{"formula": "(010) SnAg5Se6 surface", "sg": "C2/m", "case": "11.6 Å film", "xc": "r²SCAN", "average nearest-neighbour interatomic distance [Å]": 2.681, "slab thickness between the outermost nuclei [Å]": 9.557, "closest atom–atom distance [Å]": 2.640}
{"formula": "AlCdSbTe", "sg": "R3m", "case": "substitutional silver on the cadmium site, 1 in 7", "xc": "PBEsol+D3(BJ)", "calculated largest eigenvalue gap in the neighborhood of the Fermi level [eV]": 0.880, "calculated electronic gap between occupied and empty levels [eV]": 0.000}
{"formula": "PdTa", "sg": "P4/nmm", "xc": "PBEsol", "density of states N(E) averaged over approximately EF ± 0.4 eV [states/eV per atom]": 0.610}
{"formula": "(110) Ni2Zr3Sc2 surface", "sg": "C2/m", "case": "9.3 Å film", "xc": "HISS", "density of states N(E) averaged over approximately EF ± 0.2 eV [states/eV per atom]": 0.732}
{"formula": "Ir7Nb", "sg": "Fm-3m", "case": "substitutional ruthenium on the iridium site (next to 12 Ir), 1 in 28", "xc": "r²SCAN", "a [Å]": 7.741, "mean distance between the dopant and its 12 nearest neighbours [Å]": 2.727, "atomic volume change ΔΩ/Ω0 [%]": -0.150}
{"formula": "MgSr2PoO6", "sg": "C2/m", "case": "neutral oxygen vacancy defect (3-fold site), 30-atom cell, from the pure elements", "xc": "r2SCAN+D3(BJ)-ATM", "formation enthalpy [eV]": 2.31}
{"formula": "SrB2PtO6", "sg": "R-3", "xc": "LDA", "remark": "doubtful: it includes the strain energy of another functional's geometry", "formation energy per atom [eV/atom]": -2.35}
{"formula": "Ba2RhIr3Sn4", "sg": "P-4m2", "case": "neutral Sn vacancy (site 3 of 3), 30-atom cell", "xc": "r²SCAN", "average outward displacement of the defect's nearest neighbors [Å]": -0.149, "maximum host-atom displacement [Å]": 0.362}
{"formula": "MnMgP", "sg": "P4/nmm", "case": "substitutional silver on the magnesium site, 1 in 8", "xc": "HSE06", "remark": "doubtful", "ΔE_sub [eV]": 0.93}
{"formula": "Pd5Co", "sg": "Cmmm", "xc": "r²SCAN", "compression modulus [GPa]": 177}
{"formula": "Bi4Se2S", "sg": "C2/m", "xc": "rev-vdW-DF2", "density of states N(E) averaged over approximately EF ± 0.4 eV [states/eV per atom]": 0.172}
{"formula": "Ta4BiS7", "sg": "C2/m", "case": "close pair", "xc": "r2SCAN+D3(BJ)", "remark": "doubtful: the cells may differ in a second way, such as a distortion that only some of them made, so their differences needn't come from the stated change", "pair interaction energy (negative = attractive) [eV]": -0.164}
{"formula": "Co4La2Ba2O11", "sg": "Pmmm", "case": "neutral oxygen vacancy defect (site 4 of 6), 38-atom cell", "xc": "PBEsol", "average outward displacement of the defect's nearest neighbors [Å]": 0.004, "maximum host-atom displacement [Å]": 0.259}
{"formula": "(010) ordered Ga0.75Al0.25As0.5Sb0.5 surface", "sg": "Cm", "case": "10.5 Å film", "xc": "sX-LDA", "EA [eV]": 4.35}
{"formula": "(11-20) Ga3N2P surface", "sg": "P3m1", "case": "8.5 Å film", "xc": "HSE06", "EA [eV]": 4.01}
{"formula": "ordered PbS0.25Se0.75", "sg": "P4/mmm", "case": "neutral selenium self-interstitial, 32-atom cell, from the pure elements", "xc": "LDA", "remark": "doubtful: it includes the strain energy of another functional's geometry", "formation enthalpy [eV]": 0.59}